Calculated properties

Within HSE06, O replacing N in the TiN(001) / a-HfO2 / TiN(001) stack (4.2 Å inside the electrode from interface 1, at a site bonded to 6 Ti, 8.6×10¹³ per cm²) (remark: one site in one model; only its sign was checked against measurements) is found to have an electron barrier shift (positive for an increase in effective work function) of 0.00 eV.
interstitial H in a TiN(001)/a-ZrO2/TiN(001) stack with an excess of 5.2 O per nm² (2.0 Å from the electrode's outer plane at interface 1, 8.6×10¹³ per cm²) was studied in PBEsol (remark: one site in one model; only its sign was checked against measurements), where its electron barrier shift (positive for an increase in effective work function) equals -0.09 eV.
H interstitial in a stack of monoclinic HfO2(001) between two Ti3AlC(001) electrodes (4.1 Å inside the electrode from interface 1, 7.5×10¹³ per cm²) was studied in PBEsol (remark: one site in one model; the oxide holds a little charge at the Fermi level; only its sign was checked against measurements), where its electron barrier shift (positive for an increase in effective work function) equals 0.00 eV.
Within PBEsol, Cl substituting for O in an orthorhombic Hf0.5Zr0.5O2 stack between TiN(111) electrodes with 5.6 nm⁻² excess O (1.5 Å from the electrode's outer plane at interface 1, at a site bonded to 2 Hf + 3 Ti, 6.3×10¹³ per cm²) (remark: one site in one model; the oxide holds a little charge at the Fermi level; only its sign was checked against measurements) is found to have an electron barrier shift (positive for an increase in effective work function) of -0.04 eV.